Calculated properties

Within HSE06, PtCoBaP₂ (I4̄m2) is found to have a theoretical band gap of 0.0 eV.

Within SevenNet-0 (machine-learned potential), PbHf₂C MAX phase (remark: without LO-TO splitting) is found to have a highest zone-center phonon frequency of 460 cm⁻¹.